1. cubic GaNi2Mg (#225): r²SCAN mean atomic volume 12 Å3/atom